Computed values

Task: estimate the mBEEF result for the (010) facet of Sc2Pt4AlSi in Amm2 (film thickness 8.8 Å).
Answer: DOS within ~0.2 eV of E_F 0.410 states/eV per atom

Task: estimate the PBEsol result for a (110)-oriented film of WRu3Al2 (~8 Å thick ({110} of the parent cubic lattice), outermost Al replaced by Ga).
Answer: average nearest-neighbor distance 2.552 Å, out-of-plane distance between the outermost atoms 6.703 Å and substituent–host nearest-neighbor distance in the film 2.613 Å

Task: estimate the r²SCAN+SOC result for a neutral strontium monovacancy (V_Sr) (site 2 of 2) in Sr2AuAl in R3m (52-site supercell, all Δμ = 0 relative to the elemental phases) (remark: doubtful: it includes the strain energy of another functional's geometry).
Answer: defect formation energy 2.04 eV

Q: What does HSE06 give for the (100) facet of MgCdSSe in Pmn21 (film thickness 8.3 Å)?
A: The average nearest-neighbor distance is 2.462 Å, the film thickness (nucleus to nucleus) is 6.938 Å and the min. internuclear distance is 2.364 Å.

Q: What does LDA give for the (11-20) facet of RbGeVCl6 in P312 (film thickness 6.5 Å)?
A: The magnetization M is 0.22 μB per atom.

Task: estimate the HSE06 result for the (110) facet of full-Heusler MnRu2Sn (film thickness 6.5 Å) (remark: not the ground state).
Answer: work function φ 4.28 eV

Q: What does r²SCAN+D3(BJ) give for the (100) facet of Ga3AlBAs5 in Imm2 (film thickness 5.8 Å)?
A: The work function φ is 5.11 eV.

Task: estimate the HSE06 result for the (11-20) facet of Mg4IrPdIn2 in P-6m2 (film thickness 6.9 Å).
Answer: computed E_g 0.00 eV

Task: estimate the r2SCAN result for a neutral vanadium monovacancy (v_V) (site 1 of 3) in HfTa2V3C6 in P4mm (48-atom supercell).
Answer: average nearest-neighbor outward relaxation at the defect site 0.057 Å and largest atomic shift in the host crystal 0.182 Å

Task: estimate the HSE06 result for the (010) facet of CuP4 in P21/c (film thickness 7.3 Å).
Answer: DOS within ~0.2 eV of E_F 0.220 states/eV per atom

Task: estimate the r2SCAN result for the (010) facet of In4AlPSb4 in Imm2 (film thickness 11.2 Å).
Answer: conduction band minimum below the vacuum level 3.96 eV

Task: estimate the PET-OMat-S (machine-learned potential) result for arsenopyrite-type FeAsTe.
Answer: cell volume per atom 18.1 A^3/atom

Q: What does LDA give for the (0001) facet of D019 La3Al (film thickness 8.1 Å)?
A: The DOS within ~0.2 eV of E_F is 1.295 states/eV per atom.

Q: What does MACE-MPA-0 (machine-learned potential) give for CsRb3Pd2H4 in Amm2?
A: The max. Γ phonon freq. (computed cell) is 1689 cm⁻¹ and the alloy formation enthalpy from the I4/mmm parent compounds Cs2PdH2 and Rb2PdH2 is 4.677 meV/atom.

Task: estimate the mBEEF result for a substitutional sodium impurity at the silver site (Na_Ag) in Ba2AgO3 in Immm (on 1 of 5 sublattice sites).
Answer: DOS within ~0.4 eV of E_F 0.106 states/eV per atom

Q: What does r²SCAN+SOC give for a neutral zirconium monovacancy (V_Zr) (site 1 of 3) in Zr2S3 in R-3 (in the zirconium-rich limit, using a cell of 40 atoms) (remark: doubtful: it includes the strain energy of another functional's geometry)?
A: The defect formation energy is 2.16 eV.

Task: estimate the SevenNet-l3i5 (machine-learned potential) result for a neutral titanium-on-nickel antisite (Ti_Ni) in Zr2TiNi4Sb4 in I-42m (33-site supercell, all Δμ = 0 relative to the elemental phases).
Answer: defect formation energy -0.63 eV

Task: estimate the MACE-MPA-0 (machine-learned potential) result for Y2CoZn in Fm-3m.
Answer: Hill-averaged shear modulus G_H 32.56 GPa, isotropic Young's modulus in the Voigt–Reuss–Hill (VRH) scheme 85.21 GPa, elastic tensor component C11 118.3 GPa, elastic tensor component C12 52.12 GPa, elastic tensor component C44 32.22 GPa and polycrystalline Poisson's ratio ν (Hill average) 0.308

Q: What does HSE06 give for a neutral S vacancy (site 1 of 4) in a sheet of Hf3PtS8 (36-atom cell)?
A: The conduction band minimum below the vacuum level is 5.59 eV.

Task: estimate the HSE06+D3(BJ) result for a neutral copper interstitial (Cu_i) in NbVI6 in P-31m (24-atom supercell) (remark: doubtful: the run may have ended in a false, metastable or unconverged electronic or spin state).
Answer: computed max. energy gap near E_F 0.553 eV, computed gap between the highest occupied and lowest unoccupied levels 0.098 eV and cell spin magnetic moment 7 Bohr magnetons

Task: estimate the HSEsol result for the (010) surface of Ga2S2Te in Cc (13.9 Å film) (remark: doubtful: it includes the strain energy of another functional's geometry).
Answer: E_surf 0.59 J/m2

Task: estimate the vdW-DF-C09 result for a two-dimensional (2D) nanosheet of Al2Te5 in C2/m (1 monolayer).
Answer: conduction band minimum below the vacuum level 3.48 eV

Task: estimate the HSEsol result for the (010) facet of Hg3Zn2Se2Te3 in Cm (film thickness 6.5 Å).
Answer: conduction band minimum below the vacuum level 3.91 eV

Task: estimate the r2SCAN result for a neutral fluorine monovacancy (V_F) (site 3 of 3) in SrCuNiF6 in C2 (27-atom supercell).
Answer: cell spin magnetic moment 8 Bohr magnetons and maximum local spin moment 1.754 Bohr magnetons